{"formula": "CoAgGe", "sg": "I4/mmm, no. 139", "xc": "r2SCAN meta-GGA", "formation energy per atom [eV/atom]": 0.23}
{"formula": "Ni2SbP", "sg": "Pnma", "xc": "r2SCAN+rVV10", "formation energy per atom [eV/atom]": -0.36}
{"formula": "PbSi6", "sg": "R-3m, no. 166", "xc": "r2SCAN meta-GGA", "formation energy per atom [eV/atom]": 0.09}
{"formula": "silver orthovanadate", "sg": "P2_13, no. 198", "xc": "r2SCAN meta-GGA", "formation energy per atom [eV/atom]": -1.16}